Computed values

atomic Cl on the Ru(10-10) surface (1.4 Cl atoms/nm², most stable site) was studied in BEEF-vdW on rescaled rev-vdW-DF2 geometries (remark: the same calculation in rev-vdW-DF2 missed its lab check on pure metals), where its Cl adsorption energy relative to gas-phase HCl − ½ H2, negative when exothermic equals -1.53 eV. Within harmonic transition-state theory on optB88-vdW//rev-vdW-DF2, the reaction Sc(N(CH3)2)3* → Sc(N(CH3)2)2* + N(CH3)2* on Al/Sc-terminated Al3Sc(111) precovered with 3.4 CH3CH(CH2)CH3 per nm² (2.03 nm² cell) (remark: the same calculation in rev-vdW-DF2 missed its lab check on clean surfaces' barriers; the saddle has no imaginary mode on a rigid slab; may be too fast, as any rise to the separated fragments isn't counted) is found to have a log10(kf/s⁻¹) at 200 °C of -6.6, a log10(kf/s⁻¹) at 300 °C of -3.9, a log10(kf/s⁻¹) at 400 °C of -2.0 and a base-10 logarithm of the reaction probability per incident gas molecule at 300 °C, if not blocked by the layer of -12.4. Within r2SCAN ΔSCF on r2SCAN+rVV10 geometries, an F atom (bonded to Ta, and to Hf of the surface; F-Ta 2.05 Å, F-surface Hf 2.15 Å) of intact adsorbed TaF5 on non-crystalline HfO2 carrying 6.7 OH per nm² of surface (coverage 0.84 per nm²) (remark: its lab check passed, but had no case like this; one small patch, and a learned potential made the glass) is found to have a F 1s binding energy (referenced to the vacuum level of the adsorbate-free surface, calibrated to one measured line) of 690.41 eV. Within r2SCAN+rVV10, the band of the O-H stretch of weakly hydrogen-bonded OH bonded to two Al (the higher in wavenumber of 2 such; one mode per cell) at the reacting site before the step O-SiMe3* + AlMe3 → O-AlMe2* + SiMe4 (earlier: SiMe3(NMe2) binds at O-H and loses NMe2 as HNMe2) on OH-terminated α-Al2O3(0001) with 15.3 bridging OH nm⁻² (1.4 nm² cell) is found to have a mean length of the bonds involved in the stretch of 0.955 Å, a longitudinal Cartesian force constant between the bonded atoms of 51.3 eV/Å² and a hydrogen-to-carbon distance in the hydrogen bond of 2.22 Å. Within HSE06 on r2SCAN+rVV10 geometries, a bilayer of BiTeCl (Cl-Bi-Te from the bottom) on BiTeCl (Te-Bi-Cl from the bottom) in AbC BcA stacking (sites lettered from the bottom, anions in capitals) (remark: not checked against measurements) is found to have a highest valence-band energy minus the top-side vacuum energy, at 0.20 of the way from the Γ point to the K point of -6.285 eV, a share of the VBM partial charge density in layer 1 from the bottom of 50 %, a share of the VBM partial charge density in layer 2 from the bottom of 50 %, a conduction band edge at Γ with respect to the vacuum level above the slab of -3.924 eV, a proportion of the conduction-band-edge state localised in layer 1 from the bottom of 50 % and a proportion of the conduction-band-edge state localised in layer 2 from the bottom of 50 %. one Br atom on free-standing monolayer 1H-WSe2 with two Se vacancies, one in each face and as close as they can be was studied in r2SCAN+rVV10 (remark: bonds of the sheet break open; new bonds form within the sheet; an electronic state is unsure; the atom probably desorbs more easily than it passes), where its ΔZPE (transition state minus adsorbed state) for passage through the sheet equals 0.00 eV. Within harmonic transition-state theory on r2SCAN+rVV10//rev-vdW-DF2, the cleavage of one H atom from adsorbed SiH3I to form SiH2I* and H* on the Sc/Si termination of ScSi(010) (axes chosen so that c < a < b) (remark: the same calculation in rev-vdW-DF2 missed its lab check on barriers; a bond is so stretched that an adsorbate may be little more than its pieces; the path may rise further; the barrier may be far too high, as the path may not begin at the reactant's lowest pose; it probably has a faster way to split; only an estimate, as no saddle converged) is found to have a log10 of the site-normalized backward rate constant in s⁻¹ at unit coverages, 300 °C of -4.0. A Si atom (in SiH3; bonded to 3 H, and to O of the surface) of the adsorbed product of the step O-H* + SiH3(NiPr2) → O-SiH3* + HNiPr2 on hydroxyl-covered hexagonal La2O3(0001) bearing 10.0 OH groups per square nanometer (coverage 0.83 per nm²) was studied in HSE06 ΔSCF on r2SCAN+rVV10 geometries (remark: its lab check passed, but had no case like this; one of several forms of this termination; the surface is metastable, as it has a lower form; the product may have lower forms; a little less sure, as it converged slowly), where its Si 2p3/2 binding energy (referenced to the vacuum level of the adsorbate-free surface, calibrated to one measured line) equals 105.18 eV. Within binary-encounter-Bethe (BEB) theory on G0W0 levels//ωB97X-D3(BJ), gaseous ZnMe(nBu) (name: butyl(methyl)zinc) (remark: not checked against measurements) is found to have an electron-impact total ionization cross section (TICS) at 10 eV of 0.158 Å², an electron-impact total ionization cross section (TICS) at 12 eV of 0.642 Å², an electron-impact total ionization cross section (TICS) at 15 eV of 2.59 Å², an electron-impact total ionization cross section (TICS) at 20 eV of 6.58 Å², an electron-impact total ionization cross section (TICS) at 30 eV of 12.4 Å² and an electron-impact total ionization cross section (TICS) at 50 eV of 17.1 Å². Within HSE06-D3(BJ)//r2SCAN+rVV10, the reaction Si3H8(g) → Si3H7* + H* (dissociative adsorption) at the two atoms of one dimer (bare Si and bare Si) on otherwise Cl-passivated Si(001)-(2 × 1) surface (2.36 nm² cell) (remark: not checked against measurements) is found to have a ΔE_ads of the pre-reaction complex (negative when bound) of -0.90 eV and a product energy relative to the isolated reactants of -2.66 eV. Within r2SCAN+rVV10, a gain peak (mostly the O-H stretch of OH bonded to Si; the lower in wavenumber of 2 such) in the infrared difference spectrum (after less before, reacting groups only, field normal to the surface, 20 cm-1 line width) of the step O-H* + O-Ru(C5H5)* → (O)2Ru* + CpH (earlier: RuCp2 binds at O-H and loses Cp as CpH) on amorphous SiO2 with 4.1 OH per nm² (1.5 nm² cell) (remark: such values missed their lab check in r2SCAN+rVV10; one small patch, and a learned potential made the glass; the product may have lower forms) is found to have a harm. freq. of 3827 cm⁻¹. A Tc dopant on a Zn site in wurtzite ZnO (charge +1, spin 2, about Cs symmetry, nucleus: Zn with 4 O at 1.95 to 2.01 Å, 3.06 Å from the atom with the most spin) was studied in hybrid DFT (HSE06) (remark: the isotropic part lacks core polarization), where its ⁶⁷Zn A-tensor principal value closest to zero equals 3.13 MHz, its zinc-67 hyperfine interaction along the principal axis of intermediate coupling strength equals 3.26 MHz and its largest-magnitude principal value of the ⁶⁷Zn hyperfine tensor equals 3.62 MHz. Within DFT (r2SCAN), an O atom (of a hydroxyl; neighbours Zn at 2.05 Å (which has 5 O), In at 2.26 Å (6 O), In at 2.27 Å (6 O); H at 0.968 Å; 0.97 Å from the defect) at interstitial H (charge +1; as a hydroxyl; nearest metals Zn at 2.5 Å, In at 2.7 Å, In at 2.8 Å, In at 2.8 Å and In at 3.4 Å) in non-crystalline In–Ga–Zn oxide with [In]:[Ga]:[Zn] = 10:1:1 (remark: not checked against measurements; a learned potential made the glass; without the cell's charged background, about 0.2 eV higher per unit of positive charge; with the core hole its sign may differ) is found to have an initial-state O 1s binding energy relative to the average for oxygen in the defect-free film of 0.91 eV and an initial-state O 1s core-level binding energy shift relative to the same atom in the defect-free structure of 1.67 eV. Within optB88-vdW//rev-vdW-DF2, *HCN → *CH + *N on Ni2Al3(10-11) (Al-terminated) (remark: the same calculation in rev-vdW-DF2 missed its lab check) is found to have an activation barrier relative to the adsorbed reactant of 1.35 eV and a saddle-point energy with respect to the gaseous reactant of -1.19 eV. the second intermediate in the aqueous cleavage of the Si-Si bond of SiH(OH)2-SiH3 (a cluster model of silicon) by HF2⁻ with NH4⁺ (3 further explicit waters, etchant at 1 mol/L, its parts already together, associative path; at this point: with the bond broken and a new group on the center) was studied in ωB97M-V/SMD//B3LYP-D4, where its net atomic charge of the silicon centre from intrinsic atomic orbitals equals 1.72 e, its leaving-silicon IAO charge equals -0.20 e and its Wiberg bond index of the newly formed Si–F bond equals 0.61. Within ωB97M-V//ωB97X-D3(BJ), gaseous Mo(C2H5)I3 (remark: the singlet is spin-contaminated, so the true gap may be twice this) is found to have a singlet–triplet energy difference (singlet minus triplet) of 33.5 kJ/mol. Within transition-state theory on ωB97M-V//r2SCAN+rVV10, the ligand transfer F* + SiCl(CH3)3 → Cl* + SiF(CH3)3, which hands Cl to a top Zr atom (originally bonded to 5 F and 3 O) on fluorinated (-111) surface of monoclinic ZrO2 with 18.0 F atoms per nm² (1.33 nm² cell) (remark: r2SCAN+rVV10 missed its lab check on barriers; a lower path may exist; the products lie above the transition state; the starting site has a lower form; the surface is metastable, as it has a lower form) is found to have a log10 of the rate per vacant site in s⁻¹ for barrier crossing from the gas phase, 1 Torr and 150 °C of -6.3, a log10 of the rate per vacant site in s⁻¹ for barrier crossing from the gas phase, 1 Torr and 250 °C of -5.1, a log10 of the rate per vacant site in s⁻¹ for barrier crossing from the gas phase, 1 Torr and 350 °C of -4.3, a log10 of the rate constant (s⁻¹) from the adsorbed state at 150 °C of -1.9, a log10 of the rate constant (s⁻¹) from the adsorbed state at 250 °C of 0.6 and a log10 of the rate constant (s⁻¹) from the adsorbed state at 350 °C of 2.3. Within DFT (r2SCAN), V at an Ni site in a-Ni50Ta50 (mean over sites) (remark: a learned potential made the glass) is found to have a V Bader charge of 0.56 e, a volume of the Bader basin of V of 11.2 Å3, an on-site magnetic moment of V of 0.6 Bohr magnetons and a distance between V and the closest atom of 2.33 Å. the homogeneous gas reaction in which WH2(CH3)4 and SiH4 swap ligands to yield WH3(CH3)3 and SiH3CH3 was studied in transition-state theory with Eckart tunneling on PBE0-D3(BJ)//ωB97X-D3(BJ) (remark: not checked against measurements; part of the path wasn't followed, so the barrier may be higher), where its log10 of the bimolecular rate constant in cm³/(molecule·s) at 100 °C (high-pressure limit) equals -20.2, its log10 of the bimolecular rate constant in cm³/(molecule·s) at 200 °C (high-pressure limit) equals -19.0, its log10 of the bimolecular rate constant in cm³/(molecule·s) at 300 °C (high-pressure limit) equals -18.2 and its log10 of the bimolecular rate constant in cm³/(molecule·s) at 400 °C (high-pressure limit) equals -17.7. Within DFT (r2SCAN), a Ga atom (with a share of the trapped electrons; neighbours O at 1.87, 1.92 and 1.93 Å; nearest metal Ga at 2.52 Å; 1.55 Å from the defect) at an O vacancy (charge 0; the missing O was bonded to 2 Ga and 1 Zn; nearest metals Ga at 1.5 Å, Ga at 1.6 Å, Zn at 2.4 Å, Zn at 3.1 Å and Ga at 3.2 Å) in a-GaZnO (Ga:Zn = 2:1) (remark: not checked against measurements; a learned potential made the glass; with the core hole its sign may differ) is found to have an initial-state Ga 1s binding energy relative to the average for gallium in the defect-free film of -0.02 eV and an initial-state Ga 1s core-level binding energy shift relative to the same atom in the defect-free structure of 0.08 eV. the homogeneous gas-phase protolytic reaction between MoOF4 and H2O2 producing MoO(OOH)F3 and HF was studied in transition-state theory with Eckart tunneling on r2SCAN-D4//ωB97X-D3(BJ) (remark: the same calculation in ωB97M-V missed its lab check on rates), where its log10 of the bimolecular rate constant in cm³/(molecule·s) at 100 °C (high-pressure limit) equals -17.1, its log10 of the bimolecular rate constant in cm³/(molecule·s) at 200 °C (high-pressure limit) equals -16.4, its log10 of the bimolecular rate constant in cm³/(molecule·s) at 300 °C (high-pressure limit) equals -15.9 and its log10 of the bimolecular rate constant in cm³/(molecule·s) at 400 °C (high-pressure limit) equals -15.5. an O vacancy holding one H in amorphous Sn-Zn oxide (Sn:Zn = 1:1) (mean over sites) was studied in DD-PBE0 (remark: a learned potential made the glass; not checked against measurements; only 4 of 12 sites gave a value), where its minimum single-hop migration barrier of H among metal sites, q = +1 equals 1.17 eV. Within r2SCAN ΔSCF on r2SCAN+rVV10 geometries, an O atom (bonded to C, and to Al of the surface) of intact adsorbed acetylacetone (enol) on AlN(0001) with 0.75 F per top-layer Al atom (coverage 1.00 per nm²) (remark: its lab check passed, but had no case like this; the slab has an unscreened polarization field; the slab's own field lowers the top's lines by roughly 0.55 eV against the substrate's; a bond of the surface opens) is found to have an O 1s binding energy (referenced to the vacuum level of the adsorbate-free surface, calibrated to one measured line) of 538.61 eV. Within r2SCAN ΔSCF on r2SCAN+rVV10 geometries, a C atom (bonded to O and 2 C) of intact adsorbed hexafluoroacetylacetone (enol) on pristine In0.5Ga0.5As(110) (coverage 0.69 per nm²) (remark: not checked against measurements; the alloy is an ordered stand-in) is found to have an initial-state part of the C 1s shift (relative to C bonded to O and 2 C in gaseous Hhfac, 1.23, 1.43 and 1.54 Å from its heavy neighbours) of -1.27 eV. Within ωB97X-D3(BJ), the gas-phase protolysis MoCp2Cl2 + HCl → MoCpCl3 + CpH is found to have a r(Mo–C) of the reacting bond in the first reactant of 2.22 Å, a Mayer's bond order for the reacting molybdenum-carbon bond in the first-listed reactant of 2.61, a net charge on the Mo atom in reactant 1 by Hirshfeld partitioning of 0.50 e, a R_H–Cl (reacting bond in reactant 2) of 1.28 Å and a H–Cl Mayer bond order in the second reactant (reacting bond) of 0.99. Within hybrid DFT (HSE06), V_As near the HfO2/GaAs(001) interface (Ga-terminated GaAs) (7.6 Å into the GaAs from interface 1, the upper cation-terminated (001) face of GaAs against HfO2, at a site bonded to 4 Ga) (remark: one site in one model; one charge is only metastable; this method missed its lab check) is found to have a Fermi level position above the GaAs VBM where the stable charge state changes between +3 and +2 of -0.01 eV, a thermodynamic transition level (+3/+2), energy below the conduction band edge of GaAs of 1.26 eV, a trap energy ET − EV for the +3/+2 transition, with respect to the a-HfO2 valence band of 2.14 eV, a trap level (+3/+2) below EC of a-HfO2 of 3.42 eV, a Fermi level position above the GaAs VBM where the stable charge state changes between +3 and +1 of -0.23 eV and a thermodynamic transition level (+3/+1), energy below the conduction band edge of GaAs of 1.48 eV. Within DD-PBE0 on HSE06 geometries, tin replacing germanium paired with hydrogen in an interstitial position (Sn_Ge–H_i) in zinc blende SiGe in F-43m, #216 (an ordered alloy, charge 0, spin 1/2, about C3v symmetry, nucleus: Si with 4 Ge at 2.40 Å, 6.14 Å from the atom with the most spin, mean of 3 alike) (remark: this charge is never the stable one; sensitive to the k-mesh) is found to have a net spin within the atom's Voronoi cell of 0.012 electrons. Within DFT (r2SCAN), an O atom (bonded to 3 Ga; 3.21 Å from the defect) at an O vacancy with one H 2.2 Å away (charge -1; as H on metal; the missing O was bonded to 2 Ga and 1 Zn; the metals nearest to the vacant site are Ga at 1.4 Å, Ga at 1.6 Å, Zn at 2.4 Å, Ga at 2.7 Å and Zn at 3.1 Å) in a-GaZnO (Ga:Zn = 5:1) (remark: such values missed their lab check; a learned potential made the glass; metals trap two of the electrons) is found to have a NQCC C_Q for ¹⁷O of 5.09 MHz and a quadrupole asymmetry parameter η of 0.38. Within RPBE, a supported titanium cluster of 6 atoms on uncovered CoSi2(111) (Si-Co-Si trilayer-terminated) (lowest form found, unreacted with the surface) (remark: the same calculation in r2SCAN+rVV10 missed its lab check; a much lower form may have been missed; a larger cell may hold a lower, longer shape; rests on an intact structure that is metastable against reacting with the surface; the flat form may be barely stable, or a saddle; the heaped form may be barely stable, or a saddle; the flat form isn't level) is found to have an energy per atom to break the cluster up completely into isolated adatoms on the surface of -1.07 eV, a ΔE for detaching one adatom to infinite separation on the surface of -0.80 eV, an energy per atom relative to the bulk metal of -0.12 eV, an Eb/n relative to isolated gas-phase atoms (positive = bound) of 4.94 eV and an energy required to break up into separate 4- and 2-atom clusters on the surface of -0.93 eV. Within hybrid DFT (HSE06), carbon replacing boron (C_B) in zinc blende BN (net spin 1 μB at charge 0 and 0 μB at charge -1) (remark: one charge is never the lowest (negative U); such barriers missed their lab check, and real ones can be far lower) is found to have a height of the crossing point above the initial-state minimum in the configuration coordinate diagram, electron capture at q = 0 of 0.09 eV. Within DFT (r2SCAN), silicon replacing gallium paired with a gallium vacancy (Si_Ga–V_Ga) in hexagonal GaN (charge 0, C1 symmetry, local vibrational mode: the 5th highest of 7, in a phonon gap) (remark: its lab check passed, but had no case like this; the ground state's spin is unsure) is found to have a harmonic vibrational frequency shift on substituting ³⁰Si for the defect's ²⁸Si of -3.4 cm⁻¹ and a change in harmonic vibrational frequency upon ¹⁵N labeling of one ¹⁴N located 1.70 Å from the Si of the defect of -5.5 cm⁻¹. Solute Cd atoms in TaN in P-62m, #189 (rich limits set by the pure elements or spontaneous vacancies, ignoring other compounds) was studied in DFT (r2SCAN) (remark: not checked against measurements; may not be converged with the cell's size; this route is in doubt), where its equilibrium interstitial diffusion activation energy Q in the Ta-rich limit, measured from its lowest-energy site equals 10.06 eV and its equilibrium interstitial diffusion activation energy Q in the N-rich limit, measured from its lowest-energy site equals 12.76 eV.